compound, symmetry, system, functional, remark, result
Sc2CoSiGe, C2/m, "Hf substituting for Sc (6-fold site), 1 in 12", rMS-RPBEl, -, density of states within about 0.4 eV of the Fermi level 0.608 states/eV per atom
Fe5CoNi4, "P4/m, No. 83", "(110) face, 7.9 Å thin film", DFT-PBEsol, -, work function 4.32 eV
Ba2AuO2I, "R-3m, No. 166", "(11-20) face, 4.3 Å thin film", revTPSS, -, electron affinity 1.14 eV
Cd2Zn4S5Se, "Cm, No. 8", "neutral selenium self-interstitial, 36-atom supercell", HISS, -, theoretical widest gap near the Fermi level 2.162 eV; theoretical gap between filled and empty levels 2.162 eV
Sc3Ta2NbC6, C2/m, "(010) surface, 4.8 Å film", DFT-r2SCAN, -, work function 3.91 eV
LaY5Al4, "P4/mmm, No. 123", "neutral lanthanum vacancy defect, 40-atom simulation cell, with respect to the elemental phases", DFT-HSE06, doubtful: it includes the strain energy of another functional's geometry, formation energy 1.70 eV
Au5Ag4Ge, "P4/mmm, No. 123", "(110) face, 8.2 Å thin film", r2SCAN+rVV10, -, density of states within about 0.2 eV of the Fermi level 0.325 states/eV per atom
MgZrPdCu, "F-43m, No. 216", "(110) face, 6.8 Å thin film", DFT-PBEsol, -, work function 3.84 eV